First-principles data

Au substituting for Rh in Mg4RhCu3 in P4/mmm (1 in 4) was studied in DFT-PBEsol, where its substitution energy E_sub equals -0.33 eV. Within DFT-HSE06, Ge substituting for In in InAl2As3 in Cc (1 in 8) (remark: doubtful: it includes the strain energy of another functional's geometry) is found to have a substitution energy E_sub of 1.67 eV. Ga incorporated on the C sublattice (GaC) in orthorhombic NaHCN₂ in Pbcm, orthorhombic (substituted fraction x = 1/8) was studied in DFT-r2SCAN, where its substitution energy E_sub equals 3.84 eV. Cr incorporated on the Mo sublattice (CrMo) in hexagonal Mo₂WZrS₈ in P6̄m2, hexagonal (substituted fraction x = 1/6) was studied in OFR2 (remark: doubtful: it includes the strain energy of another functional's geometry), where its substitution energy E_sub equals 1.12 eV. Within DFT-r2SCAN, W incorporated on the Nb sublattice (WNb) in cubic MoNb₂Ti in Fm3̄m, cubic (substituted fraction x = 1/32) is found to have a substitution energy E_sub of -0.02 eV. Within BEEF-vdW, Si incorporated on the As sublattice (SiAs) (site 1 of 3) in monoclinic Al₅NAs₃Sb in Cm, monoclinic (substituted fraction x = 1/18) (remark: doubtful: it includes the strain energy of another functional's geometry) is found to have a substitution energy E_sub of 1.47 eV. Mg incorporated on the Li sublattice (MgLi) in cubic CdLiRb₂F₆ in Fm3̄m, cubic (substituted fraction x = 1/4) was studied in BEEF-vdW (remark: doubtful: it includes the strain energy of another functional's geometry), where its substitution energy E_sub equals -5.23 eV. Mg incorporated on the Li sublattice (MgLi) in monoclinic lithium triniobate (LiNb₃O₈) in Cm, monoclinic (substituted fraction x = 1/4) was studied in DFT-r2SCAN, where its substitution energy E_sub equals -1.10 eV. Nb incorporated on the Mg sublattice (NbMg) in tetragonal dimagnesium silicate (Mg₂SiO₄) in I4₁/amd, tetragonal (substituted fraction x = 1/8) was studied in DFT-r2SCAN, where its substitution energy E_sub equals 4.29 eV. Within DFT-r2SCAN, Cr incorporated on the Pt sublattice (CrPt) in L12 PtFe₃ in Pm3̄m, cubic (substituted fraction x = 1/8) (remark: doubtful) is found to have a substitution energy E_sub of 1.63 eV. Within r2SCAN+SOC, Hg incorporated on the In sublattice (HgIn) in tetragonal InPt₂ScSr in I4̄m2, tetragonal (substituted fraction x = 1/5) is found to have a substitution energy E_sub of 0.56 eV. Within PET-OMat-S (machine-learned potential), Cd incorporated on the Ga sublattice (CdGa) (site 2 of 3) in tetragonal AlGa₂Ag₃Se₆ in I4̄, tetragonal (substituted fraction x = 1/4) is found to have a substitution energy E_sub of 0.66 eV. Al incorporated on the Sn sublattice (AlSn) in cubic Sn₂Rh in Fm3̄m, cubic (substituted fraction x = 1/16) was studied in DFT-r2SCAN, where its substitution energy E_sub equals -0.29 eV. Within PET-MAD-S 1.6 (machine-learned potential), Al incorporated on the Ge sublattice (AlGe) (site 2 of 3) in monoclinic scandium digermanide (ScGe₂) in C2/c, monoclinic (substituted fraction x = 1/32) is found to have a substitution energy E_sub of 0.07 eV. Within AM05, Te incorporated on the Sb sublattice (TeSb) in trigonal GaInPSb in P3m1, trigonal (substituted fraction x = 1/9) (remark: doubtful: it includes the strain energy of another functional's geometry) is found to have a substitution energy E_sub of 0.04 eV. Ti incorporated on the Nb sublattice (TiNb) (14-fold site) in trigonal MoW₇Nb₂Ta₂ in P3m1, trigonal (substituted fraction x = 1/6) was studied in DFT-PBEsol, where its substitution energy E_sub equals -0.04 eV. La incorporated on the Ca sublattice (LaCa) (next to 3 Ba, 1 Ca and 4 Sr) in rhombohedral Ca₃Sr₂Ba₂ in R3̄m, rhombohedral (substituted fraction x = 1/12) was studied in PET-OMat-S (machine-learned potential), where its substitution energy E_sub equals 0.44 eV. Within SCAN+rVV10, Lu incorporated on the Ti sublattice (LuTi) in trigonal CoTiSi in P31m, trigonal (substituted fraction x = 1/9) (remark: doubtful: it includes the strain energy of another functional's geometry) is found to have a substitution energy E_sub of 0.86 eV. Within DFT-r2SCAN, a boron-for-zinc substitution in LN-type ZnSnO3 (1/8 substitution) is found to have a substitution energy E_sub of 0.43 eV. As substituting for Sb (5-fold site) in Sr2Rh4BiSb3 in C222 (1 in 9) was studied in AM05 (remark: doubtful: it includes the strain energy of another functional's geometry), where its substitution energy E_sub equals -0.12 eV. Fe substituting for Ge (site 3 of 3) in CaGeO3 wollastonite in P-1 (1 in 6) was studied in r2SCAN+rVV10, where its substitution energy E_sub equals 2.09 eV. Ta incorporated on the Nb sublattice (TaNb) in tetragonal Co₉WNb₂ in P4/mmm, tetragonal (substituted fraction x = 1/8) was studied in DFT-r2SCAN, where its substitution energy E_sub equals -0.30 eV. Ga incorporated on the Mg sublattice (GaMg) in cubic TiMg₆O₈ in Fm3̄m, cubic (substituted fraction x = 1/24) was studied in MS-B86bl (remark: doubtful: it includes the strain energy of another functional's geometry), where its substitution energy E_sub equals 4.08 eV. Na substituting for K in rock-salt KBr in Fm-3m (1 in 16) was studied in DFT-HSE06, where its substitution energy E_sub equals 0.52 eV. Ag incorporated on the Pt sublattice (AgPt) in trigonal PtHf₆Ge₂ in P31m, trigonal (substituted fraction x = 1/6) was studied in DFT-PBEsol, where its substitution energy E_sub equals 2.60 eV. Ru substituting for Fe in cubic perovskite SrFeO3 in Pm-3m (1 in 7) was studied in r2SCAN+rVV10 (remark: doubtful: it includes the strain energy of another functional's geometry), where its substitution energy E_sub equals 1.05 eV. Within DFT-PBEsol, H substituting for O (3-fold site) in BaSi4O9 in P-6c2 (1 in 18) is found to have a substitution energy E_sub of 6.88 eV. Hf incorporated on the Zr sublattice (HfZr) (next to 3 N) in rhombohedral Zr₃CN in R3m, rhombohedral (substituted fraction x = 1/21) was studied in r2SCAN+D3(BJ), where its substitution energy E_sub equals -0.01 eV. Sr incorporated on the K sublattice (SrK) (site 1 of 2) in monoclinic ZrPbK₂Se₄ in P2/m, monoclinic (substituted fraction x = 1/8) was studied in PET-MAD-S 1.6+D3(BJ) (machine-learned potential), where its substitution energy E_sub equals -0.64 eV. Pb incorporated on the Nb sublattice (Pb_Nb) (14-fold site) in tetragonal VNb₃Ta₄ in P4/mmm, tetragonal (substituted fraction x = 1/12) was studied in r2SCAN-L (remark: doubtful: it includes the strain energy of another functional's geometry), where its substitution energy E_sub equals 0.77 eV. N incorporated on the C sublattice (NC) in tetragonal CuRbC₂ in P4₂/mmc, tetragonal (substituted fraction x = 1/16) was studied in DFT-PBEsol, where its substitution energy E_sub equals -1.02 eV. Within DFT-PBEsol, Te incorporated on the Sb sublattice (TeSb) (next to 1 Al and 3 In) in rhombohedral AlInAsSb in R3m, rhombohedral (substituted fraction x = 1/8) (remark: doubtful) is found to have a substitution energy E_sub of -0.08 eV.